Computed values

Compound  Symmetry  Theory  Remark  Largest local moment [μ_B]  Magnetisation μ0M [T]  Magnitude of the spin polarisation of the Fermi-level density of states [%]  Energy change from FM to the most stable non-FM ordering [meV per magnetic atom]
K2Cu3O4  #12  r2SCAN meta-GGA  the magnetic order is undecided  0.42  0.06  52  0.0